First-principles data

formula; space group; system; functional; remark; result
HfO₂; #29; C at the O position neighboring an O-site vacancy, most stable configuration of each charge state; DFT-HSE06; "an unsure charge correction; its two charges lie on unlike sites or axes; not checked against measurements"; "linear pressure coefficient of ε(-2/-4) − E_VBM 17 meV/GPa; ∂(E_CBM − ε(-2/-4))/∂P -8 meV/GPa"
bixbyite In2O3; Ia-3; Al on In's site next to C on O's site, in its lowest form at each charge; DFT-HSE06; "an unsure charge correction; not checked against measurements"; "linear pressure coefficient of ε(+4/+2) − E_VBM -16 meV/GPa; ∂(E_CBM − ε(+4/+2))/∂P 53 meV/GPa"
quartz (SiO₂); #154; P at the Si position neighboring an O-site vacancy, most stable configuration of each charge state; DD-r²SCAN; "depends on the cell's size; not checked against measurements"; "linear pressure coefficient of ε(0/-1) − E_VBM 26 meV/GPa; ∂(E_CBM − ε(0/-1))/∂P 103 meV/GPa"
rhombohedral perovskite LaAlO₃; -; H interstitial, most stable configuration of each charge state; DD-r²SCAN; "rough, as the host's stress is far from linear; not checked against measurements"; "linear pressure coefficient of ε(+1/-1) − E_VBM 7 meV/GPa; ∂(E_CBM − ε(+1/-1))/∂P -15 meV/GPa"
zircon (ZrSiO₄); -; oxygen divacancy, most stable configuration of each charge state; DFT-HSE06; "an unsure charge correction; its two charges lie on unlike sites or axes; not checked against measurements"; "linear pressure coefficient of ε(+4/+1) − E_VBM -17 meV/GPa; ∂(E_CBM − ε(+4/+1))/∂P 44 meV/GPa"
hexagonal La2O3; P-3m1; vacancy of O next to interstitial H, in its lowest form at each charge; DFT-HSE06; "the spin is unsure; an unsure charge correction; not checked against measurements"; "linear pressure coefficient of ε(-2/-3) − E_VBM 38 meV/GPa; ∂(E_CBM − ε(-2/-3))/∂P -33 meV/GPa"
beta-Ga2O3; C2/m; N on O's site next to a vacancy of Ga, in its lowest form at each charge; DFT-HSE06; "an unsure charge correction; its two charges lie on unlike sites or axes; not checked against measurements"; "linear pressure coefficient of ε(+4/+3) − E_VBM -31 meV/GPa; ∂(E_CBM − ε(+4/+3))/∂P 77 meV/GPa"
MgO; Fm-3m; vacancy of Mg next to a vacancy of Mg, in its lowest form at each charge; DFT-HSE06; "the pair may not be bound; an unsure charge correction; not checked against measurements"; "linear pressure coefficient of ε(-2/-3) − E_VBM 24 meV/GPa; ∂(E_CBM − ε(-2/-3))/∂P 41 meV/GPa"
zinc-blende ZnS; #216; zinc divacancy, most stable configuration of each charge state; DFT-HSE06; "the pair may not be bound; an unsure charge correction; not checked against measurements"; "linear pressure coefficient of ε(-2/-3) − E_VBM -21 meV/GPa; ∂(E_CBM − ε(-2/-3))/∂P 84 meV/GPa"